First-principles data

HSE gives the (010) surface of Pb4SSeTe2 in C2/m (11.0 Å film) a calculated smallest direct gap of 0.820 eV.

LDA gives KAsF6 in C2/m a calculated smallest direct gap of 5.535 eV.